Calculated properties

At the r2SCAN level, monoclinic Ag3IrBr2F6 (C2/m) shows a mean Bader charge on silver atoms of 0.69 e, a mean Bader charge on iridium atoms of 2.34 e, a mean Bader charge on bromine atoms of -0.38 e and a mean Bader charge on fluorine atoms of -0.61 e.
According to r2SCAN, orthorhombic AgPdO2 (Pmmm) has a Vzz at the Ag nucleus of 12.0 ×10²¹ V/m², an Ag quadrupolar asymmetry parameter ηQ of 0.47, a Vzz at the O nucleus of 1.32 ×10²¹ V/m², an O quadrupolar asymmetry parameter ηQ of 0.16, a modulus of the oxygen nuclear quadrupole coupling e²Qq/h of 0.818 MHz and a highest O NQR frequency of 0.244 MHz.